Computed values

compound	case	theory	remark	quadrupole interaction constant C_Q of the ⁷¹Ga nucleus [MHz]
low-density a-InGaZnO4 (ρ = 5.24 g/cm³)	Ga atom (bonded to 4 O at 1.82 to 1.91 Å), quenched sample no. 2, free of defects	r²SCAN with semicore states	such values missed their lab check; a learned potential made the glass	17.7